DFT results

r2SCAN gives an ordered alloy formed by replacing 1 out of every 16 Cu atoms with W in copper (space group Fm-3m) (neutral Cu15W cell of symmetry Im-3m, in tension along [110], other stresses relaxed) a lateral strain ε_lat normal to the plane containing the load axis and [001] at 8.1% longitudinal tensile strain of 2.6 %, a lateral strain ε_lat normal to the plane containing the load axis and [001] at 8.8% longitudinal tensile strain of 3.1 % and a lateral strain ε_lat normal to the plane containing the load axis and [001] at 10% longitudinal tensile strain of 4.5 %. HSE06 predicts that O_i near the HfO2/SiO2/Si0.75Ge0.25(001) interface (Si0.75Ge0.25 strained to Si) (0.0 Å into the Si0.75Ge0.25 from interface 1, the upper (001) face of Si0.75Ge0.25 against SiO2, bonded to 2 Si at charge 0, bonded to 2 Si at charge -2) (remark: one site in one model; shallow levels aren't counted; the defect moves or rebonds away from this site) has a q (E_VBM ≤ E_F ≤ E_CBM, Si0.75Ge0.25) of 0.00 e. r2SCAN+rVV10 predicts that one Zn atom on free-standing monolayer 1H-MoSe2 with O in place of one Se of the upper face (at the transition state for passing through) has a signed height from the midplane of the layer, positive above of -0.53 Å, a Zn Bader charge of 0.46 e, a Hirshfeld magnetic moment of Zn of 0.01 μB, a total spin magnetic moment of 0.0 μB, a closest Zn–Se distance of 2.30 Å and a closest Zn–Mo distance of 2.50 Å. LAK on r2SCAN geometries predicts that an O atom (bonded to 2 In and 2 Zn; 2.89 Å from the defect) at an O vacancy holding two H (charge +2; as one H on metal and a hydroxyl; the missing O was bonded to 2 In and 2 Zn; nearest metals Zn at 1.9 Å, In at 2.2 Å, In at 2.5 Å, Zn at 2.6 Å and Ga at 3.3 Å) in amorphous 1:1:2 indium-gallium-zinc oxide (remark: such values missed their lab check; a learned potential made the glass) has a ¹⁷O quadrupolar coupling constant C_Q of -2.42 MHz. r2SCAN+rVV10 gives the reaction Y-O + NH3 → Y-NH2 + H-O of one molecule with one Y-O bond in vitreous Y2O3 (at one 2.19 Å bond picked for a low transition state, with the attacked Y bonded to 6 O, and the leaving O to 3 Y at angles of 113° and 124° to the bond) (remark: a learned potential made the glass; other bonds change too; the attacked bond doesn't fully break; includes a lasting rearrangement of the glass) a ΔE_ZPE at the TS (vs. free gas + empty glass) of -0.03 eV and a zero-point energy correction to the reaction energy (relative to the free gas and the empty glass) of 0.05 eV. DD-r2SCAN predicts that a copper-site vacancy complexed with chlorine replacing oxygen (V_{Cu}–Cl_{O}) in cuprite (red copper oxide) (in its lowest form at each charge) (remark: not checked against measurements) has an acceptor level (0/−1) above E_v of 1.63 eV, a pressure coefficient of ε(0/-1) − E_V of -50 meV/GPa and a pressure coefficient of the energy separation from the (0/-1) level up to the CBM of 71 meV/GPa. harmonic transition-state theory on RPBE//rev-vdW-DF2 gives the reaction W(cyclo[CCHCHCHCHCH])* → W* + cyclo[CCHCHCHCHCH]* on Si-terminated tetragonal WSi2(112) precovered with 14.5 Si per nm² (1.24 nm² cell) (remark: an adsorbed state may be short-lived; the surface itself rearranges; the layer rearranges into a lower form than its reference; the search may have missed a lower arrangement of the layer) a log10 of the reverse rate constant in s⁻¹ at 300 °C, per site at unit coverages of 2.4. r2SCAN predicts that tellurium replacing oxygen (Te_{O}) in B4 zinc monoxide (net spin 0 μB at charge +4 and 1 μB at charge +3, in a metastable form at charge +3) (remark: the same atoms are lower as another defect; one charge is never the lowest (negative U); an unsure charge correction; one vibration describes it poorly; one charge would lose its carrier to a band; from an extrapolated curve; such values missed their lab check) has a Huang-Rhys parameter for charge state +4, from the relaxed geometry of charge state +3 of 36. HSE06 on r2SCAN geometries gives an O atom (bonded to 3 Ga; 3.06 Å from the defect) at an O vacancy (charge 0; the missing O was bonded to 3 Ga; nearest metals Ga at 1.6 Å, Ga at 1.8 Å, Ga at 2.1 Å, Ga at 3.1 Å and Ga at 3.3 Å) in amorphous Ga2O3 (remark: such values missed their lab check; a learned potential made the glass) a ¹⁷O quadrupolar coupling constant C_Q of 5.04 MHz. ωB97M-V/SMD//B3LYP-D4 with no outer waters gives the [CuBr2]⁻ anion in water (linear, singlet) an energy of the highest occupied molecular orbital of -8.756 eV, a LUMO level (possibly a diffuse orbital) of 0.676 eV, a ΔE_solv (continuum model) of -192.4 kJ/mol and an electric dipole moment μ (centre-of-mass origin) of 0.01 D. PBEsol on r2SCAN geometries gives Ni_i in amorphous AlN (Fermi level at mid-gap) (remark: not checked against measurements; a learned potential made the glass) a preferred charge state of 0.00 e. B2GP-PLYP-D3(BJ)//ωB97X-D3(BJ) predicts that the gas-phase dissociative ionization e⁻ + Cr(CO)4(NCMe) → Cr(CO)3(NCMe) + CO⁺ + 2 e⁻ (NCMe: acetonitrile) (remark: not checked against measurements) has a 0 K thermochemical threshold energy of 15.70 eV.